| Formula | Symmetry | System | Method | Remark | Result |
|---|---|---|---|---|---|
| intermetallic PtRh4Ti5 | P4/mmm, No. 123 | - | HSE | - | lowest optical phonon at the zone centre (negative if imaginary) 48.88 cm⁻¹ |
| ScGe2SbS5 | Cm | - | HSE | - | lowest optical phonon at the zone centre (negative if imaginary) -112.8 cm⁻¹ |
| intermetallic HfZrBi | I4/mmm, No. 139 | - | PET-OMAD-S (machine-learned potential) | - | lowest optical phonon at the zone centre (negative if imaginary) 52.11 cm⁻¹ |
| Al4As4SZn | R3m, No. 160 | - | r2SCAN+D3(BJ)-ATM | - | lowest optical phonon at the zone centre (negative if imaginary) 53.07 cm⁻¹; mean electronic relative permittivity 7.615; long-wavelength refractive index (mean over directions) 2.760 |
| sodium barium arsenide NaBaAs | F-43m, No. 216 | - | PBEsol+D3(BJ) | doubtful | lowest optical phonon at the zone centre (negative if imaginary) 143.4 cm⁻¹ |
| intermetallic CoPdCu2In | P3m1, No. 156 | - | r²SCAN | not the ground state | lowest optical phonon at the zone centre (negative if imaginary) 105.7 cm⁻¹ |
| barium calcium tantalum oxide Ba3CaTa2O9 | P-3m1, No. 164 | applied [1-100]–[11-20] shear of +4.5% | GGA-PBEsol | - | lowest optical phonon at the zone centre (negative if imaginary) -59.19 cm⁻¹; mean electronic relative permittivity 4.627; long-wavelength refractive index (mean over directions) 2.151 |
| cesium rubidium vanadium nitride CsRbV2N4 | F-43m, No. 216 | uniaxial strain ∥ [110]: +2% | GGA-PBEsol | - | lowest optical phonon at the zone centre (negative if imaginary) 19.06 cm⁻¹ |
| magnesium carbide Mg2C3 | C2/m, No. 12 | - | HSE | - | lowest optical phonon at the zone centre (negative if imaginary) 234.4 cm⁻¹ |
| gallium aluminum phosphide GaAl6P7 | I-4m2, No. 119 | - | r²SCAN | - | lowest optical phonon at the zone centre (negative if imaginary) 75.46 cm⁻¹; mean lattice thermal conductivity at 300 K 51.20 W/(m K); lattice thermal conductivity across the c axis at 300 K 62.55 W/(m K); mean lattice thermal conductivity at 300 K with a single isotope of each element 51.77 W/(m K) |
| Pt5AuIn2 | I4/mmm | - | PET-OMAD-S (machine-learned potential) | - | lowest optical phonon at the zone centre (negative if imaginary) 61.22 cm⁻¹ |
| rubidium scandium oxide RbScO2 | P63/mmc, No. 194 | at 6 gigapascals | GGA-PBEsol | - | lowest optical phonon at the zone centre (negative if imaginary) 78.62 cm⁻¹ |
| S2SeSn2Te | P3m1, No. 156 | - | r2SCAN+rVV10 | - | lowest optical phonon at the zone centre (negative if imaginary) 22.44 cm⁻¹ |
| CMgScSnTi | Pmmm, No. 47 | - | MACE-MPA-0 (machine-learned potential) | - | lowest optical phonon at the zone centre (negative if imaginary) 101.7 cm⁻¹ |
| F4La2Se2Sr | I4/mmm, No. 139 | - | r2SCAN+D3(BJ) | - | lowest optical phonon at the zone centre (negative if imaginary) 68.23 cm⁻¹; mean electronic relative permittivity 4.623; long-wavelength refractive index (mean over directions) 2.150 |
| yttrium tungsten nitride Y2WN4 | Fddd, No. 70 | lattice fixed to that of La2WN4 | r²SCAN | - | lowest optical phonon at the zone centre (negative if imaginary) -62.92 cm⁻¹; mean electronic relative permittivity 6.020; long-wavelength refractive index (mean over directions) 2.454 |
| Sc3Ru2Al | P4/mmm | - | HSE | - | lowest optical phonon at the zone centre (negative if imaginary) 116.4 cm⁻¹ |
| strontium iridium nickel boride SrIrNiB2 | I-4m2, No. 119 | - | r²SCAN | - | lowest optical phonon at the zone centre (negative if imaginary) 105.6 cm⁻¹ |
| BGa4Sb5 | Imm2, No. 44 | - | PET-OMAD-S (machine-learned potential) | - | lowest optical phonon at the zone centre (negative if imaginary) 43.79 cm⁻¹ |
| cobalt silicide CoSi | Pnma, No. 62 | uniaxial strain ∥ [010]: -0.5% | r²SCAN | - | lowest optical phonon at the zone centre (negative if imaginary) 152.4 cm⁻¹ |
| GeHf2O8Si | C222, No. 21 | - | GGA-PBEsol | - | lowest optical phonon at the zone centre (negative if imaginary) 98.01 cm⁻¹; mean electronic relative permittivity 4.099; long-wavelength refractive index (mean over directions) 2.025 |
| cesium iron fluoride CsFeF6 | R-3m, No. 166 | lattice fixed to that of FrFeF6 | HSE | - | lowest optical phonon at the zone centre (negative if imaginary) 16.52 cm⁻¹ |
| S3Se3TiZr2 | P3m1, No. 156 | lattice fixed to that of HfZr2S3Se3 | MACE-MPA-0+D3(BJ) (machine-learned potential) | - | lowest optical phonon at the zone centre (negative if imaginary) 18.25 cm⁻¹ |
| cadmium zinc sulfide Cd4ZnS5 | I-4m2, No. 119 | - | GGA-PBEsol | - | lowest optical phonon at the zone centre (negative if imaginary) 42.37 cm⁻¹ |
| titanium aluminum carbide Ti3AlC | Pm-3m, No. 221 | (001)-plane biaxial strain: +2.4%, cell clamped out of plane | WC | - | lowest optical phonon at the zone centre (negative if imaginary) 213.6 cm⁻¹ |
| Al3PSb2 | I-4m2, No. 119 | at 3 gigapascals | r²SCAN | - | lowest optical phonon at the zone centre (negative if imaginary) 60.78 cm⁻¹; mean lattice thermal conductivity at 300 K 32.40 W/(m K); lattice thermal conductivity across the c axis at 300 K 35.82 W/(m K); mean lattice thermal conductivity at 300 K with a single isotope of each element 32.95 W/(m K) |
| Ge2La2Se | R-3m, No. 166 | applied [0001]–[11-20] shear of +0.75% | r²SCAN | - | lowest optical phonon at the zone centre (negative if imaginary) 86.69 cm⁻¹ |
| sodium silver gold fluoride Na3Ag2AuF6 | C2/m, No. 12 | ε_biax = -0.8% in the (001) plane | GGA-PBEsol | - | lowest optical phonon at the zone centre (negative if imaginary) 35.48 cm⁻¹; mean electronic relative permittivity 3.555; long-wavelength refractive index (mean over directions) 1.885 |
| intermetallic SrMgAu2Zn2 | P-3m1, No. 164 | - | PET-OMat-S (machine-learned potential) | - | lowest optical phonon at the zone centre (negative if imaginary) 48.94 cm⁻¹ |
| lutetium sodium gallium sulfide LuNa2GaS4 | I-4, No. 82 | lattice fixed to that of LuAg2GaS4 | HSE | - | lowest optical phonon at the zone centre (negative if imaginary) 50.04 cm⁻¹ |
| BiAsTe3 | P21/m | - | PET-OMAD-S (machine-learned potential) | - | lowest optical phonon at the zone centre (negative if imaginary) 29.65 cm⁻¹ |
| aluminum silicide Al6Si5 | R-3c, No. 167 | - | HSE | - | lowest optical phonon at the zone centre (negative if imaginary) 76.84 cm⁻¹ |